{"compound": "orthorhombic RbSr2BiO5", "space_group": "Immm", "system": "(011)-oriented surface", "method": "DFT-r2SCAN", "ionization energy [eV]": 3.91}
{"compound": "cubic AlZr6N8", "space_group": "Fm-3m", "method": "DFT-r2SCAN", "shear modulus μ [GPa]": 169, "E-modulus [GPa]": 412}
{"compound": "orthorhombic SnSe", "space_group": "Pnma", "system": "carriers: electrons, per-atom: 0.05", "method": "DFT-r2SCAN", "r2SCAN superconducting T_c for n-type doping of 0.05 electrons/atom [K]": 1.9, "anisotropic T_c at a doping of 0.05 electrons per atom (r2SCAN) [K]": 2.3, "λ (r2SCAN, electron doping of 0.05 e/atom)": 0.55, "α²F-weighted log-average phonon energy from r2SCAN with 0.05 excess electrons per atom [meV]": 10.0}
{"compound": "Sc5Se4S2", "space_group": "C2/m", "method": "DFT-r2SCAN", "enthalpy of formation [eV atom⁻¹]": -2.03}
{"compound": "La4Ni2ZrTiO12", "space_group": "P-1", "method": "r²SCAN+U", "shear modulus μ [GPa]": 78, "E-modulus [GPa]": 203}
{"compound": "La3Ga2AlCr2O12", "space_group": "I41/acd", "system": "temperature: 300", "method": "DFT-r2SCAN", "Γ_4ph/Γ_total of heat-carrying phonons at 300 K (r2SCAN, BTE) [%]": 3.3, "mean free path above which phonons carry half of the heat at 300 K (Boltzmann transport, r²SCAN) [nm]": 220.3}
{"compound": "Hg2SiP2S", "space_group": "I-4m2", "system": "(001) surface", "method": "DFT-r2SCAN", "surface formation energy [J/m2]": 0.35}
{"compound": "orthorhombic Cd4OS3", "space_group": "Pmn21", "method": "G0W0 with spin-orbit coupling", "theoretical E_g [eV]": 1.95}